Simulation summary

When the etch step (*O)3Si(NH2) + HF(g) → (*O)2SiF(NH2) + *OH (HF breaking the Si-O back bond) on α-cristobalite SiO₂(101) surface with 4.9 NH₂ groups per nm² (cell area 1.63 nm²) is calculated with HSE06-D3(BJ)//r2SCAN+rVV10 with a ωB97M-V cluster correction (remark: r2SCAN+rVV10 missed its lab check on barriers; a higher saddle may lie on the way; the saddle covers only a later part of the step; the surface is metastable, as it has a lower form), the ΔE‡ relative to the adsorbed reactants is 1.45 eV and the saddle-point energy relative to the separated-reactant asymptote is 0.80 eV.

When the reaction Si3H8(g) → Si3H7* + H* (dissociative adsorption) at two bonded surface atoms (bare Ge and bare Ge) on otherwise H-terminated Ge(110) (1.36 nm² supercell) is calculated with HSE06-D3(BJ)//r2SCAN+rVV10 (remark: r2SCAN+rVV10 missed its lab check on barriers; a lower path may exist), the forward reaction barrier from the adsorbed state is 0.89 eV, the ΔETS with reactants at infinite separation as reference is 0.14 eV, the backward reaction barrier is 2.19 eV and the overall reaction barrier, maximum energy rise from any state to a subsequent state is 0.89 eV.